Calculations on cubic AgLa₂O₁₁Sb₃ in Pn3̄ with DFT (PBEsol) yield a net spin moment of 0.00 μB/atom.
Calculations on hexagonal Hf₅N₈RbSc₂ in P6₃/mmc with DFT (r2SCAN) yield a net spin moment of 0.00 μB/atom.
With r2SCAN+rVV10, we obtain for orthorhombic Ga₄La₃Ra in Pmmn (remark: the magnetic order is undecided) a net spin moment of 0.10 μB/atom.
With DFT (r2SCAN), we obtain for orthorhombic CoTc₃ in Pmmn a net spin moment of 0.00 μB/atom.
Calculations on tetragonal FeN₂Ti in P4/mmm with DFT (r2SCAN) yield a net spin moment of 0.00 μB/atom.
Calculations on HgIn32Sn8S31 in P1 with DFT (r2SCAN) yield a net spin moment of 0.00 μB/atom.
With DFT (r2SCAN), we obtain for tetragonal CrGa₂S₄ in I4̄ a net spin moment of 0.00 μB/atom.
Calculations on monoclinic C₅Sc₄TaTi in Cm with DFT (r2SCAN) (remark: the magnetic order is undecided) yield a net spin moment of 0.09 μB/atom.
Calculations on trigonal B₈Pb₂Zr₅ in P3̄m1 with DFT (r2SCAN) yield a net spin moment of 0.00 μB/atom.
With DFT (r2SCAN), we obtain for tetragonal GaO₄PbSb in P4₂/m a net spin moment of 0.00 μB/atom.
Calculations on Rb2TcO4 in I4/mmm with DFT (r2SCAN) yield a net spin moment of 0.00 μB/atom.
Calculations on orthorhombic WF₆ (tungsten hexafluoride) in Pnma with r2SCAN+rVV10 yield a net spin moment of 0.00 μB/atom.
With r2SCAN+rVV10, we obtain for monoclinic Br₂₃Ca₄CdGdTh₃ in Pm (remark: the magnetic order is undecided) a net spin moment of 0.22 μB/atom.
With r2SCAN+rVV10, we obtain for rock salt scandium monosulfide a net spin moment of 0.00 μB/atom.
Calculations on monoclinic CuGaS₃Si₃Zn in C2/m with r2SCAN+rVV10 yield a net spin moment of 0.00 μB/atom.
With DFT (PBEsol), we obtain for monoclinic B₂Pd₅ in C2/c a net spin moment of 0.00 μB/atom.
With DFT (r2SCAN), we obtain for Ni2AlSi in P4/mmm a net spin moment of 0.00 μB/atom.
Calculations on trigonal C₂Sc₂Ti in P3̄m1 with DFT (r2SCAN) (remark: the magnetic order is undecided) yield a net spin moment of 0.07 μB/atom.
With DFT (r2SCAN), we obtain for trigonal Al₂AsO₈P in P3₂21 a net spin moment of 0.00 μB/atom.
With r2SCAN+rVV10, we obtain for cubic Cs₂Pb₂Se₃ in P2₁3 a net spin moment of 0.00 μB/atom.
With r2SCANh, we obtain for orthorhombic ordered In₀.₅Al₀.₅N in Pmc2₁ a net spin moment of 0.00 μB/atom.
With DFT (r2SCAN), we obtain for hexagonal BBi₃O₉Te in P6₃ a net spin moment of 0.00 μB/atom.
Calculations on monoclinic Ba₃S₇Zr₂ in C2/m with r2SCAN+rVV10 yield a net spin moment of 0.00 μB/atom.
Calculations on Sr3LaO4 in Pm-3m with r2SCAN+rVV10 yield a net spin moment of 0.00 μB/atom.
Calculations on KSr4GdYAl(BO3)6 in P1 with DFT (r2SCAN) (remark: the magnetic order is undecided) yield a net spin moment of 0.22 μB/atom.
With DFT (r2SCAN), we obtain for triclinic Hf₂O₆Ti in P1̄ a net spin moment of 0.00 μB/atom.
With DFT (r2SCAN), we obtain for cubic Ge₁₃Rh₄Tm₃ in Pm3̄n (remark: 4f moments left out) a net spin moment of 0.00 μB/atom.
With DFT (r2SCAN), we obtain for tetragonal Co₂FeGaGeMnNi₂ in P4̄m2 a net spin moment of 1.42 μB/atom.
Calculations on Ta6PdPo in Cmcm with DFT (r2SCAN) yield a net spin moment of 0.00 μB/atom.
Calculations on rhombohedral AcHf₂N₄Pa in R3̄m with DFT (r2SCAN) yield a net spin moment of 0.00 μB/atom.
With r2SCAN+rVV10, we obtain for SbP in P2/m a net spin moment of 0.00 μB/atom.
Calculations on rhombohedral O₁₂WY₆ in R3̄ with DFT (r2SCAN) yield a net spin moment of 0.00 μB/atom.